Calculated properties

Task: estimate the LAK on r²SCAN geometries result for an O atom (bonded to 3 In and 1 Ga; 2.58 Å from the defect) at an O vacancy (charge +2; the missing O was bonded to 3 In and 1 Zn; nearest metals In at 2.2 Å, Zn at 2.3 Å, In at 2.4 Å, In at 2.6 Å and Ga at 3.1 Å) in amorphous InGaZnO4 (remark: such values missed their lab check; a learned potential made the glass).
Answer: ¹⁷O NMR quadrupolar coupling parameter C_Q -0.68 MHz

Task: estimate the B2GP-PLYP-D3(BJ)//ωB97X-D3(BJ) result for the gas-phase dissociation InH2(NHMe) → InH2 + NHMe (remark: not checked against measurements).
Answer: bond dissociation energy at 0 K 3.00 eV

Task: estimate the RPBE result for intact Si–Si bond close to the SiO$_2$/Si(001) interface (0.2 Å into the amorphous SiO2 from interface 2, total charge 0, reaction: Si-Si + HCl → Si-Cl + H-Si) (remark: one path at one site in one model; an end point may not be fully relaxed; more than one step, with one saddle converged; not checked against measurements).
Answer: activation barrier in the forward direction 2.60 eV

Task: estimate the one-shot HSE06 on r²SCAN+rVV10 orbitals and geometries result for a free-standing ZrO$_2$ slab (parent phase: antipolar orthorhombic Pbca, orientation: (010), cation layers: 6) (indexing cell: 10.1 × 5.3 × 5.1 Å, surface substitution: O → 2 F, count on each face: 2 per 51 Å² cell) (remark: this method missed its lab check; the k-mesh can miss a band edge).
Answer: ionisation energy I from bulk E$_v$ (mean of top and bottom faces) 9.07 eV

Q: What does r²SCAN on HSE06 geometries give for the point defect F$_{\mathrm{O}}$ in rutile (TiO$_2$) (charge 0, spin 1/2, about Cs symmetry, nucleus: O with 3 Ti at 1.88 to 1.98 Å, 1.98 Å from the atom with the most spin) (remark: the sign means little, as η is near 1)?
A: The C$_Q$(¹⁷O) is 1.09 MHz.

Task: estimate the r²SCAN+rVV10 with PBEsol's Born charges and ε∞ result for Te-alloyed anatase TiO$_2$ with 4 Te on the Ti sublattice per 8 formula units (space group P1, single quasi-random configuration, referred to ideal anatase axes with a ≤ b, one domain at 0 K, cell clamped at its stress-free size and shape) (remark: this method missed its lab check; the anatase cell is partly reconstructed; functionals give different forms of the anatase cell; the cell is polar, so this may be a frozen ferroelectric's response).
Answer: lowest principal static dielectric constant 21.1, second-largest principal static dielectric constant 25.4 and maximum static dielectric eigenvalue ε$_{max}$ 45.1

Task: estimate the r²SCAN-D4//ωB97X-D3(BJ) result for the gas-phase dissociative electron attachment e⁻ + BMe(OH2) → B(OH2) + CH3⁻ (remark: not checked against measurements).
Answer: E$_{th}$ (thermochemical, 0 K) 3.69 eV

Q: What does LAK on r²SCAN geometries give for an O atom (bonded to 2 In, 1 Ga and 1 Zn; 3.28 Å from the defect) at an O vacancy (charge 0; the missing O was bonded to 1 In and 2 Ga; nearest metals Ga at 1.4 Å, In at 1.7 Å, Ga at 2.9 Å, Zn at 3.3 Å and Ga at 3.4 Å) in non-crystalline In–Ga–Zn oxide with [In]:[Ga]:[Zn] = 1:2:1 (remark: such values missed their lab check; a learned potential made the glass)?
A: The ¹⁷O NMR quadrupolar coupling parameter C_Q is -2.17 MHz.

Q: What does scalar-relativistic r²SCAN give for an isolated pair of neutral Mg and S atoms (lowest electronic state found, classical scattering by the repulsive part of the potential, S striking Mg at rest, by laboratory energy) (remark: not checked against measurements)?
A: The nuclear stopping cross-section S$_n$(E) at E = 232 eV is 304 eV Å², the nuclear stopping cross-section S$_n$(E) at E = 696 eV is 487 eV Å², the nuclear stopping cross-section S$_n$(E) at E = 2319 eV is 755 eV Å² and the nuclear stopping cross-section S$_n$(E) at E = 6957 eV is 897 eV Å².

Q: What does r2SCAN meta-GGA give for substitutional K on the Ta site in amorphous Ta$_{36}$Si$_{14}$N$_{50}$ (arithmetic mean over sites) (remark: not checked against measurements; a learned potential made the glass; only 1 site gave a value)?
A: The formation energy of the substitutional atom, bulk K and Ta references is 2.90 eV.

Task: estimate the transition-state theory on r²SCAN+rVV10 result for the reaction [C2H5S]* + HfCp(NMe2)3 → NMe2* + [C2H5S]Hf(C5H5)(NMe2)2 (HfCp(NMe2)3 = (cyclopentadienyl)tris(dimethylamido)hafnium) at a full inhibitor layer of ethanethiol (bound by EtSH → C2H5S* + ½ H2; 6.3 per nm²), less one molecule per cell, on bare Ru(0001) surface (1.57 nm² supercell, gas pressure 10 Pa) (remark: not checked against measurements; from a constrained structure, not a true saddle; the final products' energy is unknown; with estimated vibrations).
Answer: log10 of the net rate per site in s⁻¹ at 150 °C, for this reaction in the absence of competing ones -48.6, log10 of the net rate per site in s⁻¹ at 250 °C, for this reaction in the absence of competing ones -40.6 and log10 of the net rate per site in s⁻¹ at 350 °C, for this reaction in the absence of competing ones -35.2

Task: estimate the ωB97M-V without VV10//ωB97X-D3(BJ) result for gaseous MoO2(OEt) (name: ethoxodioxomolybdenum).
Answer: total dipole moment 4.27 D